Computed values

Calculations on Sr3Ga2O6 (space group R-3) with r2SCAN0 yield a calculated band gap of 5.57 eV.

Calculations on monoclinic Cs7Ni4F15 (space group P2_1/c) with r2SCAN+U yield a formation energy of -2.71 eV/atom.

With r²SCAN, we obtain for tetragonal Fe2CoAl4 (space group I4/mmm) a gain of a spin spiral over the lowest collinear order of 0.0 meV per magnetic atom, a share of a twist's cost that competing couplings take away of 45 %, an angle from collinear of the spiral's nearest spins that turn of 0.00 ° and a twist of the spin spiral of 0 ° per nm.

With HSE06, with r2SCAN's spin-orbit correction, we obtain for orthorhombic Sr2ZnS3 (space group Pnma) a calculated band gap in the cell of 3.33 eV.

With r²SCAN, we obtain for the (10-11) surface of Zr2Mn12GaSn11 (space group P-6m2) a surface energy of 1.02 J/m2.

Calculations on spinel CoFe2O4 (space group Fd-3m) with HSE yield a calculated band gap of 1.69 eV.

With r²SCAN, we obtain for trigonal Ti3C2H (space group P-3m1) a formation energy of -0.84 eV/atom.

Calculations on HfB2O5 (space group P21/c) with HSE yield a calculated least direct gap of 6.42 eV.

With RPA on RPBE's orbitals, for r2SCAN's lowest face, we obtain for tetragonal ordered Sr0.5Ca0.5O (space group P4/mmm) a surface energy by the RPA of 0.69 J/m².

Calculations on MgMnGe (space group P4/nmm) with r²SCAN yield a bulk modulus of 67 GPa.

With HSE, we obtain for CuP4S3Br (space group P-1) a calculated band gap of 2.93 eV.

Calculations on a (012)-oriented surface of orthorhombic NiIn5 (space group Pmma) (non-spin-polarized) with r²SCAN yield a work function of 4.06 eV.

With r²SCAN, we obtain for the (150) surface of ZrNiZn4 (space group Cmcm) (no spin) a work function of 4.12 eV.

With r²SCAN, we obtain for monoclinic HfNb6Mo2 (space group C2/m) a formation energy of -0.05 eV/atom.

With r²SCAN, we obtain for hexagonal La5Sn3 (space group P6_3/mcm) a density of 6.27 g/cm³, an energy above competing phases of -10 meV/atom, a cohesive energy of 4.51 eV/atom and a states at Fermi level of 0.57 per eV per atom.

Calculations on Fe5CoGa2 (space group P-4m2) with revTPSS (remark: the magnetic order is undecided) yield a net magnetic moment of 1.45 μB/atom.